Simulation summary

At the scalar-relativistic PBE0 level, an isolated pair of neutral F and Os atoms (lowest electronic state found, head-on collision, by centre-of-mass energy) (remark: not checked against measurements) shows an internuclear separation at closest approach for E = 300 eV of 0.698 Å, an internuclear separation at closest approach for E = 1000 eV of 0.500 Å and an internuclear separation at closest approach for E = 3000 eV of 0.3413 Å.
At the scalar-relativistic CCSD(T) level, the Co–Bi pair (neutral atoms, isolated) (lowest-lying state found, central collision (b = 0), energy in the centre-of-mass frame) (remark: not checked against measurements; lacks spin-orbit coupling, which matters here) shows an internuclear separation at closest approach for E = 30 eV of 1.426 Å and an internuclear separation at closest approach for E = 300 eV of 0.906 Å.
At the scalar-relativistic r2SCAN level, the Cr–Cs pair (neutral atoms, isolated) (lowest-lying state found, central collision (b = 0), energy in the centre-of-mass frame) (remark: not checked against measurements) shows an internuclear separation at closest approach for E = 1 eV of 2.330 Å, an internuclear separation at closest approach for E = 3 eV of 2.050 Å, an internuclear separation at closest approach for E = 10 eV of 1.730 Å, an internuclear separation at closest approach for E = 30 eV of 1.438 Å, an internuclear separation at closest approach for E = 100 eV of 1.128 Å and an internuclear separation at closest approach for E = 300 eV of 0.871 Å.
According to scalar-relativistic LDA, the Li–Mn pair (neutral atoms, isolated) (lowest-lying state found, central collision (b = 0), energy in the centre-of-mass frame) (remark: not checked against measurements) has an internuclear separation at closest approach for E = 1 eV of 1.643 Å, an internuclear separation at closest approach for E = 3 eV of 1.402 Å, an internuclear separation at closest approach for E = 10 eV of 1.063 Å, an internuclear separation at closest approach for E = 30 eV of 0.841 Å, an internuclear separation at closest approach for E = 100 eV of 0.610 Å and an internuclear separation at closest approach for E = 300 eV of 0.4158 Å.
At the scalar-relativistic ωB97M-V level, the Co–Ru pair (neutral atoms, isolated) (lowest-lying state found, central collision (b = 0), energy in the centre-of-mass frame) (remark: not checked against measurements) shows an internuclear separation at closest approach for E = 1 eV of 1.722 Å, an internuclear separation at closest approach for E = 3 eV of 1.624 Å, an internuclear separation at closest approach for E = 10 eV of 1.433 Å, an internuclear separation at closest approach for E = 30 eV of 1.236 Å, an internuclear separation at closest approach for E = 100 eV of 1.010 Å and an internuclear separation at closest approach for E = 300 eV of 0.803 Å.
At the scalar-relativistic Hartree-Fock level, the Rb–Mo pair (neutral atoms, isolated) (lowest-lying state found, central collision (b = 0), energy in the centre-of-mass frame) (remark: not checked against measurements) shows an internuclear separation at closest approach for E = 1 eV of 2.761 Å, an internuclear separation at closest approach for E = 3 eV of 2.299 Å, an internuclear separation at closest approach for E = 10 eV of 1.848 Å, an internuclear separation at closest approach for E = 30 eV of 1.511 Å, an internuclear separation at closest approach for E = 100 eV of 1.180 Å and an internuclear separation at closest approach for E = 300 eV of 0.912 Å.
According to scalar-relativistic LDA, the Zr–Re pair (neutral atoms, isolated) (lowest-lying state found, central collision (b = 0), energy in the centre-of-mass frame) (remark: not checked against measurements) has an internuclear separation at closest approach for E = 300 eV of 0.935 Å, an internuclear separation at closest approach for E = 1000 eV of 0.705 Å and an internuclear separation at closest approach for E = 3000 eV of 0.519 Å.
At the scalar-relativistic PBE0 level, the La–Ir pair (neutral atoms, isolated) (lowest-lying state found, central collision (b = 0), energy in the centre-of-mass frame) (remark: not checked against measurements; lacks spin-orbit coupling, which matters here) shows an internuclear separation at closest approach for E = 1 eV of 1.727 Å, an internuclear separation at closest approach for E = 3 eV of 1.691 Å, an internuclear separation at closest approach for E = 10 eV of 1.599 Å, an internuclear separation at closest approach for E = 30 eV of 1.451 Å, an internuclear separation at closest approach for E = 100 eV of 1.232 Å and an internuclear separation at closest approach for E = 300 eV of 1.013 Å.
According to scalar-relativistic MP2, the Cr–Cu pair (neutral atoms, isolated) (lowest-lying state found, central collision (b = 0), energy in the centre-of-mass frame) (remark: not checked against measurements) has an internuclear separation at closest approach for E = 1 eV of 1.811 Å, an internuclear separation at closest approach for E = 300 eV of 0.720 Å, an internuclear separation at closest approach for E = 1000 eV of 0.520 Å and an internuclear separation at closest approach for E = 3000 eV of 0.3649 Å.
According to scalar-relativistic CCSD(T), an isolated pair of neutral Y and Mo atoms (lowest electronic state found, head-on collision, by centre-of-mass energy) (remark: not checked against measurements; less sure, as one determinant describes the pair poorly) has an internuclear separation at closest approach for E = 1 eV of 1.846 Å.
At the scalar-relativistic MP2 level, the Y–Ru pair (neutral atoms, isolated) (lowest-lying state found, central collision (b = 0), energy in the centre-of-mass frame) (remark: not checked against measurements; far from CCSD(T), as second order isn't enough) shows an internuclear separation at closest approach for E = 10 eV of 1.470 Å and an internuclear separation at closest approach for E = 30 eV of 1.326 Å.
At the scalar-relativistic Hartree-Fock level, the Be–B pair (neutral atoms, isolated) (lowest-lying state found, central collision (b = 0), energy in the centre-of-mass frame) (remark: not checked against measurements) shows an internuclear separation at closest approach for E = 1000 eV of 0.145 Å and an internuclear separation at closest approach for E = 3000 eV of 0.0667 Å.
At the scalar-relativistic CCSD(T) level, an isolated pair of neutral Mn and Nb atoms (lowest electronic state found, head-on collision, by centre-of-mass energy) (remark: not checked against measurements) shows an internuclear separation at closest approach for E = 100 eV of 0.988 Å, an internuclear separation at closest approach for E = 300 eV of 0.794 Å, an internuclear separation at closest approach for E = 1000 eV of 0.590 Å and an internuclear separation at closest approach for E = 3000 eV of 0.4091 Å.
According to scalar-relativistic r2SCAN, the Mg–Ni pair (neutral atoms, isolated) (lowest-lying state found, central collision (b = 0), energy in the centre-of-mass frame) (remark: not checked against measurements) has an internuclear separation at closest approach for E = 1 eV of 1.785 Å, an internuclear separation at closest approach for E = 3 eV of 1.600 Å, an internuclear separation at closest approach for E = 10 eV of 1.346 Å, an internuclear separation at closest approach for E = 30 eV of 1.108 Å, an internuclear separation at closest approach for E = 100 eV of 0.868 Å and an internuclear separation at closest approach for E = 300 eV of 0.647 Å.
According to scalar-relativistic PBE0, an isolated pair of neutral Fe and Ag atoms (lowest electronic state found, head-on collision, by centre-of-mass energy) (remark: not checked against measurements) has an internuclear separation at closest approach for E = 1000 eV of 0.605 Å and an internuclear separation at closest approach for E = 3000 eV of 0.4298 Å.
At the scalar-relativistic LDA level, the S–Cd pair (neutral atoms, isolated) (lowest-lying state found, central collision (b = 0), energy in the centre-of-mass frame) (remark: not checked against measurements) shows an internuclear separation at closest approach for E = 1 eV of 1.765 Å, an internuclear separation at closest approach for E = 3 eV of 1.677 Å, an internuclear separation at closest approach for E = 10 eV of 1.506 Å, an internuclear separation at closest approach for E = 30 eV of 1.285 Å, an internuclear separation at closest approach for E = 100 eV of 1.018 Å and an internuclear separation at closest approach for E = 300 eV of 0.795 Å.
At the scalar-relativistic r2SCAN level, the P–Sn pair (neutral atoms, isolated) (lowest-lying state found, central collision (b = 0), energy in the centre-of-mass frame) (remark: not checked against measurements) shows an internuclear separation at closest approach for E = 1 eV of 1.786 Å, an internuclear separation at closest approach for E = 3 eV of 1.710 Å, an internuclear separation at closest approach for E = 10 eV of 1.550 Å, an internuclear separation at closest approach for E = 30 eV of 1.326 Å, an internuclear separation at closest approach for E = 100 eV of 1.037 Å and an internuclear separation at closest approach for E = 300 eV of 0.800 Å.
According to scalar-relativistic CCSD(T), an isolated pair of neutral Ni and Br atoms (lowest electronic state found, head-on collision, by centre-of-mass energy) (remark: not checked against measurements) has an internuclear separation at closest approach for E = 1000 eV of 0.575 Å.
At the scalar-relativistic CCSD(T) level, an isolated pair of neutral F and Sc atoms (lowest electronic state found, head-on collision, by centre-of-mass energy) (remark: not checked against measurements) shows an internuclear separation at closest approach for E = 1000 eV of 0.3763 Å and an internuclear separation at closest approach for E = 3000 eV of 0.2308 Å.
According to scalar-relativistic r2SCAN, the Ru–Au pair (neutral atoms, isolated) (lowest-lying state found, central collision (b = 0), energy in the centre-of-mass frame) (remark: not checked against measurements) has an internuclear separation at closest approach for E = 1 eV of 1.952 Å, an internuclear separation at closest approach for E = 3 eV of 1.868 Å, an internuclear separation at closest approach for E = 10 eV of 1.691 Å, an internuclear separation at closest approach for E = 30 eV of 1.470 Å, an internuclear separation at closest approach for E = 100 eV of 1.206 Å and an internuclear separation at closest approach for E = 300 eV of 0.972 Å.
According to scalar-relativistic ωB97M-V, an isolated pair of neutral Ni and Rb atoms (lowest electronic state found, head-on collision, by centre-of-mass energy) (remark: not checked against measurements) has an internuclear separation at closest approach for E = 1000 eV of 0.588 Å and an internuclear separation at closest approach for E = 3000 eV of 0.4082 Å.
At the scalar-relativistic CCSD(T) level, the Cd–La pair (neutral atoms, isolated) (lowest-lying state found, central collision (b = 0), energy in the centre-of-mass frame) (remark: not checked against measurements) shows an internuclear separation at closest approach for E = 1 eV of 2.517 Å, an internuclear separation at closest approach for E = 10 eV of 1.908 Å, an internuclear separation at closest approach for E = 30 eV of 1.579 Å, an internuclear separation at closest approach for E = 100 eV of 1.250 Å, an internuclear separation at closest approach for E = 300 eV of 0.993 Å and an internuclear separation at closest approach for E = 1000 eV of 0.734 Å.
At the scalar-relativistic PBE0 level, an isolated pair of neutral Na and P atoms (lowest electronic state found, head-on collision, by centre-of-mass energy) (remark: not checked against measurements) shows an internuclear separation at closest approach for E = 1000 eV of 0.3628 Å and an internuclear separation at closest approach for E = 3000 eV of 0.2231 Å.
According to scalar-relativistic PBE0, the Xe–Pb pair (neutral atoms, isolated) (lowest-lying state found, central collision (b = 0), energy in the centre-of-mass frame) (remark: not checked against measurements) has an internuclear separation at closest approach for E = 300 eV of 1.062 Å, an internuclear separation at closest approach for E = 1000 eV of 0.793 Å and an internuclear separation at closest approach for E = 3000 eV of 0.580 Å.